DFT results

According to DFT-PBE, Si4SrZn4Zr (P4mm, tetragonal) (remark: doubtful) has a density of states within about 0.2 eV of the Fermi level of 0.301 states/eV per atom.
At the SCAN level, B3CrPt2 (Amm2, orthorhombic) (fixed CrNi2B3 cell) shows a computed band gap of 0.0 eV.
According to DFT-PBEsol, hexagonal MoSi2 has a lattice constant a of 4.575 Å, a lattice constant c of 6.566 Å, a density of 6.368 g/cm³ and a mean distance to the nearest neighbour of 2.551 Å. Experiment gives it a = 4.605 Å (CrSi2 type (C40), high-temperature) and a density of 6.29 g/cm³ (C40, hexagonal, X-ray).
According to PET-OMat-S+D3(BJ) (machine-learned potential), In2N5Sc3 (C2/m, monoclinic) (ε_[001] = -1.5%, uniaxial) has a volume of 12 Å³/atom.
According to DFT-PBEsol, CoCu (Pmm2) (-1.5% biaxial strain in the (001) plane) has a density of states within about 0.2 eV of the Fermi level of 1.055 states/eV per atom, a spin polarisation near the Fermi level of -69.03 %, a largest spin moment on one atom of 1.562 μB and a mean in-plane stress, positive in tension of -5.519 GPa.
According to DFT-PBEsol, Mg2SSe3Zn2 (P3m1, trigonal) (+1% biaxial strain parallel to (0001), zero out-of-plane strain) has a mean distance to the nearest neighbour of 2.452 Å, a shortest distance from Zn to its first shell of neighbours of 2.333 Å and a longest distance from Zn to its first shell of neighbours of 2.484 Å.
According to DFT-PBE, Ta4CN3 (R-3m) (at 2.5 GPa) has a density of states within about 0.2 eV of the Fermi level of 0.355 states/eV per atom.
According to PBE0@PBE, MgO6Zn5 (P31m, trigonal) (+2% biaxial strain parallel to (10-10), zero out-of-plane strain) has a computed smallest direct gap of 3.442 eV.